Calculated properties

- adsorbate-free β-Si3N4(0001), Ti atom (in C6H18N3Ti; bonded to 3 N, and to 3 N of the surface) of reacted Ti(NMe2)4 (split into C6H18N3Ti (on N and Si) and C2H6N (on Si)), coverage 0.67 per nm²: PBEsol ΔSCF on r2SCAN+rVV10 geometries (remark: its lab check passed, but had no case like this; the surface is metastable, as it has a lower form; its calibration, in a metal, may not carry over; other products may be lower; less sure, as electrons probably drifted into a level that the hole pulls down; less sure for a transition metal in a compound) Ti 2p3/2 BE (vs. E_vac of the adsorbate-free surface, one-point calibration to experiment) 461.96 eV